First-principles data

Crystal & Space group & Theory & Remark & Result \\
\hline
Fe3Ni2 & No. 12 & PET-OMat-S (machine-learned potential) & - & volume 11 Å³/atom \\
Au2HgSiS3Te & Cm & MACE-MPA-0 (machine-learned potential) & - & shear modulus (Hill average) 5.84 GPa; Young's modulus (Hill average) 15.43 GPa; Poisson's ratio (Hill average) 0.322; longitudinal speed of sound in a polycrystal 1.852 km/s; transverse speed of sound in a polycrystal 0.949 km/s; elastic Debye temperature 105.4 K \\
BaCaSiS4 & No. 11 & evGW0@r2SCAN & - & computed band gap 4.6 eV \\
MoAlO4 & No. 65 & HSE06 & without LO-TO splitting & top optical phonon 886 cm-1 \\
Sr2Ir2CdSi & No. 99 & OFR2 & - & volume 24 Å³/atom \\
RaHfO3 & Pm-3m & OFR2 & - & energy of formation -3.5 eV/atom \\
Pt2CuAl3 & No. 164 & r2SCAN & - & density of states within about 0.2 eV of the Fermi level 0.205 states/eV per atom; Drude plasma energy (mean over directions) 6.262 eV; Drude plasma energy (in the basal plane) 6.880 eV; Drude plasma energy (along c) 4.792 eV; resistivity times mean free path, ρλ (mean over directions) 13.29 10⁻¹⁶ Ω m²; resistivity times mean free path, ρλ (in the basal plane) 11.00 10⁻¹⁶ Ω m² \\
WNi2Au & No. 123 & r2SCAN & - & density of states within about 0.2 eV of the Fermi level 0.577 states/eV per atom; mean Fermi velocity 4.483 10⁵ m/s; Drude plasma energy (mean over directions) 5.902 eV; Drude plasma energy (in the basal plane) 6.152 eV; Drude plasma energy (along c) 5.367 eV; resistivity times mean free path, ρλ (mean over directions) 8.605 10⁻¹⁶ Ω m² \\